DFT results

Va_Al[0] in intermetallic RuPtZnAl (F-43m, #216) (32-site supercell, all Δμ = 0 relative to the elemental phases) was studied in DFT-PBEsol (remark: doubtful), where its E_form equals 4.15 eV. A neutral V interstitial in VRuCoSi3 (R3m) (24-atom cell, from the pure elements) was studied in DFT-HSE06 (remark: doubtful: it includes the strain energy of another functional's geometry), where its E_form equals -2.12 eV. In_As[0] in In₂AsBi (P-4m2, #115) (32-site supercell, all Δμ = 0 relative to the elemental phases) was studied in vdW-DF-C09 (remark: doubtful: it includes the strain energy of another functional's geometry), where its E_form equals 1.19 eV. A neutral S interstitial in In2Ga2S3Se3 (Cm) (30-atom cell, from the pure elements) was studied in DFT (LDA) (remark: doubtful: it includes the strain energy of another functional's geometry), where its E_form equals 0.71 eV. Within DFT-r2SCAN, Va_Al[0] in vanadium aluminum carbide (V₆Al₂C) (Immm, #71) (36-site supercell, all Δμ = 0 relative to the elemental phases) is found to have an E_form of 3.88 eV. Rh_Sn[0] in intermetallic YRh₃Sn₂ (P6mm, #183) (36-site supercell, all Δμ = 0 relative to the elemental phases) was studied in PET-MAD-S 1.6 (machine-learned potential), where its E_form equals 1.92 eV. Va_Ni[0] in intermetallic WPt₂Ni₂ (C2/m, #12) (30-site supercell, all Δμ = 0 relative to the elemental phases) was studied in DFT-PBEsol, where its E_form equals 1.74 eV. Within r2SCAN+rVV10, Va_Ni[0] (site 2 of 4) in intermetallic CoPd₂Ni₉ (P4/mmm, #123) (48-site supercell, all Δμ = 0 relative to the elemental phases) (remark: doubtful: it includes the strain energy of another functional's geometry) is found to have an E_form of 1.36 eV. Within DFT-PBEsol, Va_Mg[0] in magnesium molybdenum fluoride (MgMoF₅) (C2/c, #15) (28-site supercell, all Δμ = 0 relative to the elemental phases) (remark: not the ground state) is found to have an E_form of 3.93 eV. Within optB88-vdW, Va_Se[0] (site 4 of 4) in TaHf₃S₄Se₄ (Cm, #8) (24-site supercell, all Δμ = 0 relative to the elemental phases) (remark: doubtful: it includes the strain energy of another functional's geometry) is found to have an E_form of 3.66 eV. Within r2SCAN+SOC, Va_Pt[0] (site 5 of 5) in intermetallic Pt₁₂GaSn₃ (P4/mmm, #123) (32-site supercell, all Δμ = 0 relative to the elemental phases) (remark: doubtful: it includes the strain energy of another functional's geometry) is found to have an E_form of 0.50 eV. Within GAM, Va_Mo[0] in Mo₂Si₃C₅ (Cm, #8) (30-site supercell, all Δμ = 0 relative to the elemental phases) (remark: doubtful: it includes the strain energy of another functional's geometry) is found to have an E_form of 1.11 eV. Within vdW-DF-cx, Ge_Si[0] (site 2 of 3) in ordered Sn₀.₃₇₅Ge₀.₄₃₇₅Si₀.₁₈₇₅ (Pm, #6) (32-site supercell, all Δμ = 0 relative to the elemental phases) (remark: doubtful: it includes the strain energy of another functional's geometry) is found to have an E_form of -0.10 eV. Within PET-MAD-S 1.6 (machine-learned potential), S_Se[0] in Al₂CaS₂Se₂ (Cccm, #66) (56-site supercell, all Δμ = 0 relative to the elemental phases) is found to have an E_form of -0.41 eV. Within rVV10, Taᵢ[0] in TaZr₂Se₅Te (P1, #1) (36-site supercell, all Δμ = 0 relative to the elemental phases) is found to have an E_form of 0.58 eV. Within DFT (LDA), S_Pt[0] (next to 6 S) in Pt₂HfS₃Se₃ (P3m1, #156) (36-site supercell, all Δμ = 0 relative to the elemental phases) (remark: doubtful: it includes the strain energy of another functional's geometry) is found to have an E_form of 2.30 eV. A neutral Ir vacancy (site 3 of 3) in Ir3NiSi2 (P-4m2) (24-atom cell, from the pure elements) was studied in r2SCAN+rVV10, where its E_form equals 2.00 eV. Within DFT-HSE06, Va_Ca[0] in Mn₂CaNAs (Cmcm, #63) (30-site supercell, all Δμ = 0 relative to the elemental phases) (remark: doubtful: it includes the strain energy of another functional's geometry) is found to have an E_form of 5.27 eV. Cᵢ[0] in TiVCN (R3m, #160) (32-site supercell, all Δμ = 0 relative to the elemental phases) was studied in DFT-PBEsol, where its E_form equals 3.51 eV. Va_Sn[0] in SnCs₂Br₄I₂ (I4/mmm, #139) (36-site supercell, all Δμ = 0 relative to the elemental phases) was studied in rev-vdW-DF2 (remark: doubtful: it includes the strain energy of another functional's geometry), where its E_form equals 3.41 eV. Va_N[0] in Ti₃CrC₃N (Cm, #8) (32-site supercell, all Δμ = 0 relative to the elemental phases) was studied in DFT-HSE06 (remark: doubtful: it includes the strain energy of another functional's geometry), where its E_form equals 3.18 eV. Va_In[0] (5-fold site) in cadmium indium oxide (Cd₂In₂O₅) (R3m, #160) (36-site supercell, all Δμ = 0 relative to the elemental phases) was studied in SevenNet-0+D3(BJ) (machine-learned potential), where its E_form equals 7.19 eV. La_In[0] in intermetallic La₃Rh₂CuIn₃ (P31m, #157) (27-site supercell, all Δμ = 0 relative to the elemental phases) was studied in DFT-PBEsol, where its E_form equals 0.72 eV. A neutral C interstitial in AuAl (P4/nmm) (32-atom cell, Al-rich) was studied in DFT-HSE06 (remark: doubtful: it includes the strain energy of another functional's geometry), where its E_form equals 2.78 eV.